formula, space group, system, functional, energy of formation [eV]
SrAuSn3, I4mm, "neutral Sn vacancy, Sn-rich", r2SCAN, 0.50
La2Sr2O5, Cmce, "neutral V_{O} center, O-rich conditions", HSE06, 6.21
Hf3SbN, Cmcm, "neutral V_{N} center, N-rich conditions", r2SCAN, 3.62
Ir4Cu3CaO12, Im-3, "neutral V_{O} center, O-rich conditions", r2SCAN, 3.24
sulvanite-type Cu3TaS4, P-43m, "neutral Cu vacancy, Cu-rich", r2SCAN, 1.08
Nb3N2, R-3c, "neutral V_{N} center, N-rich conditions", r2SCAN, 2.68
WErN2, Pnma, "neutral V_{N} center, N-rich conditions", r2SCAN, 2.41
TiMgN2, R-3m, "neutral V_{Mg} center, Mg-rich conditions", r2SCAN, 4.91